Calculations on an isolated sheet of SnFBr (space group P2<sub>1</sub>/m, monoclinic) (3-layer) with r2SCAN+rVV10 yield a mean distance to the nearest neighbour of 2.375 Å, a height between the outermost atoms of 15.18 Å and a mean spacing of the layers of 5.878 Å. With r²SCAN, we obtain for the (101) surface of La5YAg4 (space group P4/mmm) (11.0 Å film) a mean distance to the nearest neighbour of 3.201 Å, a distance between the film's outermost nuclei of 9.685 Å and a shortest distance between two atoms of 3.101 Å. With HSE06+D3, we obtain for an isolated sheet of NaTaOCl<sub>4</sub> (space group C2/m, monoclinic) (1 monolayer) a mean distance to the nearest neighbour of 2.319 Å, a height between the outermost atoms of 3.692 Å, a lattice constant a of 3.841 Å and a lattice constant b of 6.889 Å. With HSE, we obtain for the (10-11) RaCd<sub>2</sub>Sb<sub>2</sub> surface (space group P-3m1, trigonal) (11.1 Å thick) a mean distance to the nearest neighbour of 2.993 Å, a distance between the film's outermost nuclei of 8.294 Å and a shortest distance between two atoms of 2.788 Å. Calculations on the (010) Ru<sub>3</sub>Pt<sub>2</sub>Ag surface (space group Cm, monoclinic) (6.8 Å thick) with r²SCAN yield a mean distance to the nearest neighbour of 2.570 Å, a distance between the film's outermost nuclei of 5.868 Å and a shortest distance between two atoms of 2.464 Å. Calculations on the (010) HfTiSi surface (space group Pnma, orthorhombic) (9.1 Å thick) with r²SCAN yield a mean distance to the nearest neighbour of 2.624 Å, a distance between the film's outermost nuclei of 7.479 Å and a shortest distance between two atoms of 2.568 Å. Calculations on the (110) MgHfNi<sub>2</sub>Bi<sub>2</sub> surface (space group I-42d, tetragonal) (4.4 Å thick) with GGA-PBEsol yield a mean distance to the nearest neighbour of 2.506 Å, a distance between the film's outermost nuclei of 2.879 Å and a shortest distance between two atoms of 2.360 Å. Calculations on a (100)-cut slab of HgTlCl (ca. 9 Å thick, in the ordered crystal's own setting, outermost Cl sites occupied by F) with GGA-PBEsol yield a mean distance to the nearest neighbour of 2.743 Å, a height between the outermost atoms of 6.740 Å and a distance from a replaced site to the nearest atom of the rest of the film of 2.342 Å. With r²SCAN, we obtain for the (001) Si<sub>3</sub>C surface (space group Cmcm, orthorhombic) (5.0 Å thick) a mean distance to the nearest neighbour of 1.819 Å, a distance between the film's outermost nuclei of 3.289 Å and a shortest distance between two atoms of 1.790 Å. With HSE, we obtain for the (010) CsRbPdSe<sub>2</sub> surface (space group Imm2, orthorhombic) (7.6 Å thick) a mean distance to the nearest neighbour of 2.813 Å, a distance between the film's outermost nuclei of 6.269 Å and a shortest distance between two atoms of 2.503 Å. With HSE06+D3, we obtain for an isolated sheet of Hf<sub>3</sub>S<sub>3</sub>Se<sub>2</sub>Te (space group Cm, monoclinic) (1 monolayer) a mean distance to the nearest neighbour of 2.590 Å, a height between the outermost atoms of 3.440 Å, a lattice constant a of 3.718 Å and a lattice constant b of 19.28 Å. With GGA-PBEsol, we obtain for a (100)-cut slab of Au<sub>2</sub>Cu<sub>8</sub>Ge (ca. 13 Å thick, in the ordered crystal's own setting, outermost Au sites occupied by Ag) a mean distance to the nearest neighbour of 2.508 Å, a height between the outermost atoms of 10.73 Å and a distance from a replaced site to the nearest atom of the rest of the film of 2.607 Å. Calculations on an isolated sheet of 1T-TiSSe (3-layer) with r2SCAN+D3(BJ) yield a mean distance to the nearest neighbour of 2.458 Å, a height between the outermost atoms of 14.76 Å and a mean spacing of the layers of 5.915 Å. With r²SCAN, we obtain for the (10-10) surface of Sc3Ir2In3 (space group P-62m) (12.8 Å film) a mean distance to the nearest neighbour of 2.736 Å, a distance between the film's outermost nuclei of 11.56 Å and a shortest distance between two atoms of 2.571 Å. Calculations on the (010) surface of RbSnCl3 (space group Amm2) (19.0 Å film) with GGA-PBEsol yield a mean distance to the nearest neighbour of 2.770 Å, a distance between the film's outermost nuclei of 17.35 Å and a shortest distance between two atoms of 2.533 Å. Calculations on a (010)-cut slab of TiMo<sub>3</sub> (slab thickness ca. 9 Å, Miller indices {110} in the underlying cubic lattice, Al substitution at the outermost Ti positions) with GGA-PBEsol yield a mean distance to the nearest neighbour of 2.614 Å, a height between the outermost atoms of 6.561 Å and a distance from a replaced site to the nearest atom of the rest of the film of 2.709 Å. With GGA-PBEsol, we obtain for a (010)-cut slab of Sc<sub>3</sub>RhGaAl<sub>2</sub>Sn<sub>2</sub> (~12 Å thick ({10-10} of the parent hexagonal lattice), outermost Sc replaced by Zr) a mean distance to the nearest neighbour of 2.660 Å, a height between the outermost atoms of 10.41 Å and a distance from a replaced site to the nearest atom of the rest of the film of 2.590 Å. Calculations on the (110) MgIr<sub>4</sub> surface (space group I4/m, tetragonal) (12.9 Å thick) with r²SCAN yield a mean distance to the nearest neighbour of 2.597 Å, a distance between the film's outermost nuclei of 11.61 Å and a shortest distance between two atoms of 2.546 Å. With r²SCAN, we obtain for the (110) BaCa<sub>2</sub>Au<sub>2</sub> surface (space group Cmc2<sub>1</sub>, orthorhombic) (8.3 Å thick) a mean distance to the nearest neighbour of 3.018 Å, a distance between the film's outermost nuclei of 7.147 Å and a shortest distance between two atoms of 2.887 Å. With r²SCAN, we obtain for the (101) Ba<sub>2</sub>LaRh surface (space group P4/nmm, tetragonal) (12.0 Å thick) a mean distance to the nearest neighbour of 3.142 Å, a distance between the film's outermost nuclei of 11.16 Å and a shortest distance between two atoms of 2.506 Å. Calculations on a (010)-cut slab of MgZrNi<sub>2</sub> (ca. 10 Å thick, in the ordered crystal's own setting, outermost Mg sites occupied by In) with GGA-PBEsol yield a mean distance to the nearest neighbour of 2.509 Å, a height between the outermost atoms of 8.380 Å and a distance from a replaced site to the nearest atom of the rest of the film of 2.632 Å. With r²SCAN, we obtain for the (010) Rb<sub>2</sub>TiF<sub>5</sub> surface (space group Immm, orthorhombic) (15.8 Å thick) a mean distance to the nearest neighbour of 2.146 Å, a distance between the film's outermost nuclei of 14.81 Å and a shortest distance between two atoms of 1.884 Å. With HSE, we obtain for the (11-20) surface of CaLaPTe (space group R3m) (15.1 Å film) a mean distance to the nearest neighbour of 2.940 Å, a distance between the film's outermost nuclei of 13.48 Å and a shortest distance between two atoms of 2.761 Å. With GGA-PBEsol, we obtain for the (010) fergusonite CeNbO<sub>4</sub> surface (5.6 Å thick) a mean distance to the nearest neighbour of 1.916 Å, a distance between the film's outermost nuclei of 4.712 Å and a shortest distance between two atoms of 1.827 Å.